We ran r2SCAN+rVV10 on rev-vdW-DF2 geometries on an ordered monolayer of the phosphonic acid C10H6F17O3P (R-PO(OH)2 → RPO3H* + ½ H2, R = 1H,1H,2H,2H-perfluorodecyl) on bare WC(0001), ending in W (remark: this kind of calculation missed its lab check) and found that its packing density with the lowest energy per molecule (out of 2.28, 2.73 and 3.42) is 3.42 molecules/nm².
When BP (F-43m) with Te on 3.12% of the P sites (1.3×10²¹ cm⁻³) (periodic array of neutral dopants, at the undoped r2SCAN lattice, no spin-orbit coupling) is calculated with LAK on r2SCAN geometries (remark: the same calculation in HSE06 missed its lab check), the optical effective mass (undoped host with as many electrons in rigid bands) is 0.416 m_e and the unscreened plasma energy (undoped host with as many electrons in rigid bands) is 2.11 eV.
We ran r2SCAN on a Zn atom (bonded to 4 O; 3.58 Å from the defect) at an O vacancy holding one H (charge +1; as H on metal; the missing O was bonded to 2 In and 2 Zn; nearest metals Zn at 1.9 Å, In at 2.2 Å, In at 2.4 Å, Zn at 2.7 Å and Zn at 3.6 Å) in a-InZnO (In:Zn = 1:5) (remark: not checked against measurements; a learned potential made the glass; without the cell's charged background, about 0.2 eV higher per unit of positive charge; with the core hole its sign may differ) and found that its initial-state Zn 1s binding-energy shift (relative to its element's mean in the defect-free film) is -0.19 eV and its initial-state Zn 1s binding-energy shift (relative to the same atom without the defect) is 0.00 eV.
We ran r2SCAN+rVV10 on the etch step (*Si)(*SiH)2SiH → the surface without it + SiH2(g) (SiH2 leaving, with its neighbour's H) on hydrogen-terminated silicon (110) with one Si-H bond per top-layer atom (1.25 nm² cell) (remark: for the first to leave a perfect terrace) and found that its change in the cell's outward dipole (after the step, with any gaseous product gone, from the surface before the step) is 0.01 e Å.
When the second intermediate in the aqueous cleavage of the Si-O bond of SiF-O at a corner of the cube Si8O12, whose other corners bear H (a cluster model of SiO2) by HF (3 further explicit waters, etchant at 1 mol/L, associative path; at this point: adduct) is calculated with B3LYP-D4/C-PCM, the Si-O distance (bond to the leaving group) is 2.021 Å.
We ran r2SCAN on an O atom (bonded to 3 Ga; 3.49 Å from the defect) at an O vacancy (charge +2; the missing O was bonded to 2 Ga and 2 Zn; nearest metals Ga at 2.1 Å, Zn at 2.2 Å, Ga at 2.4 Å, Ga at 3.5 Å and Zn at 3.5 Å) in a-GaZnO (Ga:Zn = 2:1) (remark: not checked against measurements; a learned potential made the glass; includes a lasting rearrangement of the glass; without the cell's charged background, about 0.2 eV higher per unit of positive charge; with the core hole its sign may differ) and found that its initial-state O 1s binding-energy shift (relative to its element's mean in the defect-free film) is 0.39 eV and its initial-state O 1s binding-energy shift (relative to the same atom without the defect) is 0.79 eV.
We ran LC-ωPBE-D3(BJ)/SMD//B3LYP-D4 on the aqueous cleavage of the Sn-O bond of Sn(CH3)(OH)2-OSn(OH)2CH3 (a cluster model of a tin-oxo resist) by H2O2 (keeping its O-O bond) (3 further explicit waters, etchant at 1 mol/L, a path on which the metal first binds the new group) (remark: this method missed its lab check; includes the metal's uptake of water; the metal may hold too few waters; forms with a further bridge, which can be much lower, were left out) and found that its Gibbs energy of the reactant complex relative to the separated reactants (25 °C) is -11.2 kJ/mol, its Gibbs energy of the first transition state relative to the separated reactants (Sn-O forms, 25 °C) is 0.1 kJ/mol, its Gibbs energy of the first intermediate relative to the separated reactants (with the bond whole and a new group other than water on the metal, 25 °C) is -7.2 kJ/mol, its Gibbs energy of the second transition state relative to the separated reactants (H transfer, 25 °C) is -1.2 kJ/mol, its Gibbs energy of the second intermediate relative to the separated reactants (with the bond whole and a new group other than water on the metal, 25 °C) is -5.4 kJ/mol and its Gibbs energy of the third transition state relative to the separated reactants (Sn-O breaks, 25 °C) is 4.5 kJ/mol.
When the complex formed by a Si-on-Ga substitution and a Ca-on-Ga substitution in monoclinic gallium(III) oxide (charge +1, spin 1/2, on the Ga site with 4 O at a mean 1.84 Å and the Ga site with 6 O at a mean 2.00 Å, about C1 symmetry, nucleus: Ca with 6 O at 2.18 to 2.32 Å, part of the defect, 2.32 Å from the atom with the most spin) is calculated with HSE06 (remark: the isotropic part lacks core polarization), the isotropic ⁴³Ca hyperfine coupling a is 2.43 MHz and the axial ⁴³Ca hyperfine coupling b (A∥ = a + 2b) is -0.28 MHz.